Calculated properties

AlH3(N(CH3)3) adsorbed on Al-terminated θ-CuAl2(001) precovered with 2.2 acac per nm², 1.83 nm² cell, acac: acetylacetonate / RPBE//rev-vdW-DF2 (remark: the same calculation in rev-vdW-DF2 missed its lab check on clean surfaces; the surface itself rearranges; the layer rearranges into a higher form than its reference, and a lower one may exist; the layer has a lower arrangement that the search missed) / adsorption energy (negative if bound): 0.49 eV
Mo(NtBu)2(NMe2)2 adsorbed on bare TiN(100), coverage 0.56 per nm², intact / vdW-DF2 (remark: the same calculation in r2SCAN+rVV10 missed its lab check) / adsorption energy (negative if bound): -2.74 eV
W(CO)6 on the siloxane-terminated α-quartz SiO2(0001) surface, non-dissociative adsorption, θ = 0.70 nm⁻² / ωB97M-V//r2SCAN+rVV10 (remark: not checked against measurements) / adsorption energy (negative if bound): -0.40 eV
adsorbed Al(CH3)2I on Al-terminated Al3Ti(110) / rev-vdW-DF2 (remark: this method missed its lab check; an adsorbate has partly split; some starts fell apart, so it may be short-lived) / adsorption energy (negative if bound): -1.32 eV / formation energy (against Al(s), CH4(g), HI(g) and H2(g)): -1.05 eV
MoH2Cp2 adsorbed on Mo(111) / r2SCAN+rVV10//rev-vdW-DF2 (remark: the same calculation in rev-vdW-DF2 missed its lab check; some starts fell apart, so it may be short-lived) / adsorption energy (negative if bound): -4.16 eV / formation energy (against Mo(s), CH4(g) and H2(g)): 9.02 eV
RhCl(CO)2 adsorbed on Cl-precovered Rh(111) with 3.0 Cl atoms per nm², lateral cell area: 1.01 nm² / rev-vdW-DF2 (remark: this method missed its lab check on clean surfaces) / adsorption energy (negative if bound): -3.45 eV / change in adsorption energy from the clean surface (positive if weaker): 0.13 eV
amorphous Al2O3 with 7.2 F per nm², with adsorbed HfCl4, non-dissociative adsorption, θ = 0.90 nm⁻² / r2SCAN+rVV10 (remark: not checked against measurements; one small patch, and a learned potential made the glass; the surface is metastable, as it has a lower form; at best metastable, as a reacted form is lower in r2SCAN+rVV10) / adsorption energy (negative if bound): -1.55 eV
atomic Cl adsorbed on bare tetragonal SrTiO3(001), SrO-ended, coverage 0.83 per nm² / RPBE-D3//r2SCAN+rVV10 (remark: not checked against measurements; the real surface's reconstruction is left out) / adsorption energy (negative if bound): -2.32 eV / adsorption energy (against half a free Cl2 molecule): -1.03 eV
SiH3N(CH3)2 on Si-terminated tetragonal WSi2(112) / rev-vdW-DF2 (remark: this method missed its lab check) / adsorption energy (negative if bound): -1.31 eV / formation energy (against CH4(g), NH3(g), SiH4(g) and H2(g)): 0.31 eV
O3 adsorbate on the clean (110) face of rutile-structured TiO2, non-dissociative adsorption, θ = 0.87 nm⁻² / rev-vdW-DF2//r2SCAN+rVV10 (remark: the gap nearly closes, so it's sensitive to the cell and method; depends on the slab's thickness) / adsorption energy (negative if bound): -0.75 eV
SiH3(ads) on clean Cu(111), non-dissociative adsorption, θ = 1.14 nm⁻² / r2SCAN+rVV10 (remark: this method missed its lab check) / adsorption energy (negative if bound): -2.43 eV
CH2 adsorbed on bare Ru(0001), coverage 0.99 per nm², intact / RPBE (remark: the same calculation in r2SCAN+rVV10 missed its lab check) / adsorption energy (negative if bound): -4.09 eV
BuOH adsorbed on bare Cu2O(111), non-dissociative adsorption, θ = 0.81 nm⁻² / RPBE-D3//r2SCAN+rVV10 / adsorption energy (negative if bound): -1.47 eV
dicobalt hexacarbonyl tert-butylacetylene adsorbed on bare CoSi2(111), ending in a Si-Co-Si trilayer, coverage 0.91 per nm², intact / rev-vdW-DF2 (remark: not checked against measurements) / adsorption energy (negative if bound): -0.86 eV
H2S adsorption on OH- and H-covered Ge(100)-2×1, one OH and one H per dimer, all OH on the same side of the row, non-dissociative adsorption, θ = 0.78 nm⁻² / RPA+rSE@PBEsol//r2SCAN+rVV10 (remark: not checked against measurements) / adsorption energy (negative if bound): -0.46 eV
AsH3 adsorbed on bare rutile SnO2(110), coverage 0.78 per nm², intact / ωB97M-V//r2SCAN+rVV10 (remark: not checked against measurements; depends on the slab's thickness; at best metastable, as a reacted form is lower in r2SCAN+rVV10) / adsorption energy (negative if bound): -1.17 eV
SF6 on freestanding 1L-WSe2, non-dissociative adsorption, θ = 0.66 nm⁻² / ωB97M-V//r2SCAN+rVV10 (remark: not checked against measurements) / adsorption energy (negative if bound): -0.24 eV
Al(Me-amd)(CH3)2 adsorbed on Ni(111), Me-amd: N,N'-dimethylacetamidinate / optB88-vdW//rev-vdW-DF2 (remark: the same calculation in rev-vdW-DF2 missed its lab check) / adsorption energy (negative if bound): -1.90 eV / formation energy (against Al(s), CH4(g), NH3(g) and H2(g)): 2.39 eV
Ru(EtCp)2 adsorbed on amorphous Si2N2O with 1.7 NH2, 3.4 OH and 3.4 NH per nm², non-dissociative adsorption, θ = 0.85 nm⁻² / ωB97M-V//r2SCAN+rVV10 (remark: not checked against measurements; one small patch, and a learned potential made the glass; the surface is metastable, as it has a lower form) / adsorption energy (negative if bound): -0.98 eV
ZrCl4 on the fully Si–OH terminated 4H-SiC(0001) surface, non-dissociative adsorption, θ = 1.02 nm⁻² / r2SCAN+rVV10 (remark: not checked against measurements; an idealized termination) / adsorption energy (negative if bound): -0.45 eV
AlMe3 adsorbed on fluorinated monoclinic HfO2(001), with 7.6 bridging F per nm², non-dissociative adsorption, θ = 0.95 nm⁻² / HSE06-D3//r2SCAN+rVV10 (remark: not checked against measurements; one of several forms of this termination; counts from the monomer, though the vapour can be largely dimers; the surface is metastable, as it has a lower form) / adsorption energy (negative if bound): -1.84 eV
surface-bound CH3CH2CH3 on silicon-terminated C54-TiSi2(111) / optB88-vdW//rev-vdW-DF2 (remark: the same calculation in rev-vdW-DF2 missed its lab check) / adsorption energy (negative if bound): -0.37 eV / formation energy (against CH4(g) and H2(g)): 0.97 eV
(CH3)3CNH2 on the (110) surface of tungsten / RPBE//rev-vdW-DF2 (remark: the same calculation in rev-vdW-DF2 missed its lab check) / adsorption energy (negative if bound): -0.43 eV / formation energy (against CH4(g), NH3(g) and H2(g)): 2.90 eV
AlH3(N(CH3)3) adsorbed on Al-terminated Al3Ta(110) / r2SCAN+rVV10//rev-vdW-DF2 (remark: the same calculation in rev-vdW-DF2 missed its lab check) / adsorption energy (negative if bound): -1.83 eV / formation energy (against Al(s), CH4(g), NH3(g) and H2(g)): 1.10 eV